First-principles data

Crystal, Symmetry, Case, Functional, Result
orthorhombic RuWO5, Amm2, -, PBEsol, longest Ru bond length in the first coordination shell 2.103 angstrom
RuNiSi2, P21, -3% uniaxial strain along [001], PBEsol, longest Ru bond length in the first coordination shell 2.906 angstrom; mean lateral strain ε_lat 1.010 %
monoclinic Ru3IrO8, C2/m, under biaxial strain of -1.5% in the (001) plane, r²SCAN, longest Ru bond length in the first coordination shell 1.984 angstrom; strain along the (001) plane normal 2.186 %
monoclinic RuCo3NiSi10, Cm, under uniaxial strain of +2% in the [010] direction, r²SCAN, longest Ru bond length in the first coordination shell 2.436 angstrom; mean lateral strain ε_lat -0.647 %